compound, space group, theory, remark, energy relative to the composition-weighted average of Rb2ZrBr6 and Rb2ZrCl6 in their Fm-3m forms [meV per atom]
Rb2ZrBr3Cl3, Fmm2, DFT (LDA), doubtful: it includes the strain energy of another functional's geometry, 4.052